First-principles data

With r2SCAN+rVV10, we obtain for Pb2(BO3)(NO3) [P3] a net spin moment of 0.00 μB/atom. With r2SCAN meta-GGA, we obtain for AlGaSr [P-6m2] a calculated bandgap of 0.00 eV. With r2SCAN meta-GGA, we obtain for Co2SrLi3P3 [P4mm] a mass per unit volume of 3.91 g/cm³, an atomisation energy per atom of 3.64 eV/atom and a density of states at the Fermi level of 0.233 per eV per atom. Calculations on In2TeSe2 [Cc] (start: r²SCAN) with GW (G₀W₀@r2SCAN) yield a calculated bandgap of 1.85 eV. Calculations on WTiO2F6 [Amm2] with r2SCAN+rVV10 yield a low-frequency dielectric constant of 27.0. Calculations on Au2Ac [P6/mmm] with PBEsol with the coupling to phonons yield an electronic specific heat coefficient γ of 5.64 mJ/(mol K²). Calculations on Cs2HgTiF6 [Fm-3m] with r2SCAN+rVV10 yield a mean atomic volume of 21.3 A^3/atom. Calculations on PdPt4PbGe [P4/mmm] with isotropic Eliashberg theory in PBEsol yield a superconducting Tc within the isotropic approximation to Eliashberg theory of 0.0 K. Calculations on La2ZnNiO6 [R-3] with HSE06 hybrid DFT yield a calculated bandgap of 2.15 eV. Calculations on CuNa2As [Cmcm] with r2SCAN meta-GGA yield a ΔEf of -0.46 eV/atom. Calculations on MoMgO4 [P-421m] (gap: HSE06, wavelength: 589, thickness: 500) with r2SCAN with independent particles and HSE06's gap, where absorption reaches 1 per μm yield a photon energy at α = 1 × 10⁴ cm⁻¹ of 3.51 eV. Calculations on ZnLaPO [R-3m] with r2SCAN meta-GGA yield a mean atomic volume of 18.5 A^3/atom. With r2SCAN+rVV10, we obtain for MgCaSiO4 [I-4] a net spin moment of 0.00 μB/atom. Calculations on USr3KO6 [R-3c] with r2SCAN meta-GGA (remark: the magnetic order is undecided) yield a net spin moment of 0.00 μB/atom. In experiments on SiO2 (quartz α), the formation enthalpy is -910.9 kJ/mol. With r2SCAN+rVV10, we obtain for SiO2 [C2/m] a ΔEf of -3.03 eV/atom. Calculations on PdNa2Cl4 [P4/mmm] with r2SCAN+rVV10 yield a ΔEf of -1.50 eV/atom. With r2SCAN meta-GGA, we obtain for Pd3ScH [Pm-3m] a ρph(300 K) along the best-conducting direction (r2SCAN) of 29.75 micro-ohm cm, a maximum-to-minimum directional resistivity ratio from the r²SCAN functional of 1, an electrical resistivity due to phonon scattering at 77 K, calculated with Ziman's formula and the r2SCAN functional of 3.02 micro-ohm cm, a r2SCAN phonon-limited TCR at 300 K of 0.419 % per K, a τ_Drude (300 K, r2SCAN) of 30.7 fs and an intraband plasma energy at the r2SCAN level of 2.32 eV. Calculations on NH2F7 [Cmm2] with HSE06 hybrid DFT yield a calculated bandgap of 6.43 eV. With r2SCAN, averaged at 300 K, we obtain for Hg2P2Se6 [P-1] an average hole effective mass of 0.70 mₑ. With r2SCAN meta-GGA, we obtain for BaRh4Sb12 [Im-3] a net spin moment of 0.00 μB/atom. With HSE06 hybrid DFT, we obtain for SnBaK2Te4 [I-42m] a calculated bandgap of 1.57 eV. With an independent-particle absorption spectrum (r2SCAN, shifted to HSE06's gap), we obtain for BeK4As2 [R-3m] a photon energy at α = 1 × 10⁴ cm⁻¹ of 2.37 eV, a high-frequency dielectric constant ε∞ in the independent-particle approximation of 4.73, a spread of the absorption onset energy E_onset between polarisations of 0.16 eV and a calculated absorption onset offset E_onset − Eg of 0.82 eV. With r2SCAN meta-GGA, we obtain for SnZr2 [P63/mmc] a mass per unit volume of 7.55 g/cm³, an atomisation energy per atom of 5.41 eV/atom and a density of states at the Fermi level of 0.242 per eV per atom. Calculations on ordered Rb0.75Na0.25Ge [Cc] with r2SCAN meta-GGA yield a mass per unit volume of 3.40 g/cm³, a decomposition energy ΔEd (compound minus competing phases) of 28 meV atom⁻¹ and an atomisation energy per atom of 2.60 eV/atom.